Computed values

PBEsol+DMFT run on FePt2Ni (P4/mmm, #123) finished: largest long-lived d-shell local moment in the paramagnetic state = 2.759 μ_B, largest equal-time local magnetic moment of any d shell = 2.937 μ_B
DFT (r2SCAN) run on Li2WF6 (P-31m, #162), neutral missing Li atom (VLi), 27-atom cell finished: average outward movement of the atoms coordinating the defect site = 0.070 Å, largest displacement of a host atom = 0.091 Å
hybrid DFT (HSE06) run on CaAuZn2Ga (Fmm2, #42) finished: volume = 20.1 A^3/atom
MS-B86bl run on Mg4Si4SeO11 (P1, #1), middle pair (remark: doubtful: it includes the strain energy of another functional's geometry) finished: pair interaction energy E_int (negative values indicate attraction) = -3.963 eV
DFT (r2SCAN) run on Ti4Ru5Ge (P4/mmm, #123), (110) surface plane, 8.6 Å film finished: vacuum work function = 4.58 eV
r2SCAN+rVV10 run on Ba3LaTi4O12 (P4/mmm), Cs substituting for Ba (site 2 of 3), 1 in 6 (remark: doubtful: this method may have relaxed the cell to another structure than the given one) finished: density of states within about 0.4 eV of the Fermi energy = 0.160 states/eV per atom
r2SCAN+rVV10 run on Ge3Te4 (R-3m, #166), Sn incorporated on the Ge sublattice (SnGe) (site 1 of 2), 1 in 12 (remark: doubtful) finished: substitution energy E_sub = -0.47 eV
hybrid DFT (HSE06) run on BiCrO3 (Pnma), Sn substituting for Bi, 1 in 8 (remark: not the ground state) finished: a-axis length = 5.557 Å, cell parameter along the b axis = 7.703 Å, lattice parameter c = 5.375 Å, mean dopant-site bond length (CN = 8) = 2.485 Å, change in average atomic volume = -0.560 %